DFT results

| formula | space group | case | method | remark | result |
|---|---|---|---|---|---|
| Ga2MgGeN4 | I-42m, #121 | Zn_Ga center | r²SCAN with HSE06 band edges | further charges may be stable | acceptor ionization energy (0/-) 0.75 eV; (0/-) CTL below the CBM 2.67 eV |
| NiAs-type iron monoantimonide | - | - | r2SCAN | - | calculated SOC-corrected band gap 0.00 eV |
| Ga3Co4Fe | P4/mmm, #123 | Vac_Ga× center, site 1b at 0 0 0.5, Ga-rich | r2SCAN | ends as Co on Ga's site beside a vacancy of Co | energy of formation 1.2 eV |
| SnAu2Ho2 (0 0 1) surface | P42/mnm, #136 | top layer half a layer of Au, then 2 Ho | r2SCAN | - | workfunction 3.4 eV |
| AgTaO7Se2 (1 0 0) surface | Cmcm, #63 | top layer Se, then O | r²SCAN+rVV10 | - | surface energy per unit area 0.3 J/m² |
| ordered MgSe0.5S0.5 (10-10) surface | P3m1, #156 | top layer MgSe, then MgS, from the bulk band edges | r2SCAN | - | electron affinity 3.3 eV |
| CaV0.75Rh0.25O3 | Pnma | random alloy | r²SCAN+U | - | mean nearest-neighbour V–O distance 1.92 angstrom; mean nearest-neighbour Rh–O distance 2.02 angstrom |
| theta-aluminum(III) oxide | - | (Vac_O–H_i) defect complex | PBE0 | the atom fills the vacancy | (3+/+) CTL above the VBM 2.30 eV; (+/-) CTL above the VBM 5.80 eV |
| In2Pd8Se (1 0 0) surface | P4/mmm, #123 | top layer Pd5Se, then Pd3In2 | r2SCAN | - | workfunction 4.8 eV |
| ScGeSe3 | Cmc21, #36 | - | r²SCAN+rVV10 | - | monolayer thickness between outermost atomic centers 6.39 angstrom; repeat distance per layer in the bulk 9.46 angstrom; shortest interlayer contact distance d_min 3.72 angstrom |
| cubic perovskite caesium calcium fluoride | Pm-3m, #221 | H_i center, in the growth that favours it most | r²SCAN with HSE06 band edges | - | formation energy in the +1 charge state with the Fermi level at the valence band maximum -3.03 eV; formation energy in the 0 charge state with the Fermi level at the valence band maximum 3.52 eV; formation energy in the -1 charge state with the Fermi level at the valence band maximum 9.19 eV |
| ordered W0.75Mo0.25 (1 0 1) surface | Immm, #71 | top layer W, then Mo | r2SCAN | - | workfunction 3.9 eV |
| AgAuCl4 | C2/c | interstitial Au, in equilibrium with the phases into which the crystal would decompose | r²SCAN+rVV10 with HSE06 band edges | further charges may be stable | defect formation energy at mid-gap 0.94 eV |
| TiNaCsO3 | Cmcm, #63 | F_O center, site 8e at 0.29 0 0 | r²SCAN with HSE06 band edges | - | (+/0) CTL above the VBM 4.23 eV; donor ionization energy (+/0) 0.93 eV |
| Sn4RhNiCa2 (1 0 0) surface | Amm2, #38 | top layer Sn, then CaNi | r2SCAN | - | workfunction 4.2 eV |
| Hf0.625Zr0.375O2 | Pbca | random alloy | r2SCAN | - | mean nearest-neighbour Hf–O distance 2.15 angstrom; mean nearest-neighbour Zr–O distance 2.16 angstrom |